Computed values

formula  symmetry  theory  calculated energy band gap [eV]
BaYPd8B2  P6/mmm  r²SCAN  0.0